First-principles data

Compound & System & Method & Remark & Stable charge across the gap of amorphous InGaZnO4 [e] \\
\hline
O vacancy near the amorphous SiO$_{2}$/amorphous InGaZnO$_{4}$ interface (model 2) & 0.5 Å into the a-InGaZnO$_{4}$ from interface 1 & r²SCAN & one site in one model; shallow levels aren't counted; includes a wider rearrangement of the stack; a lower structure may be missing & 2 \\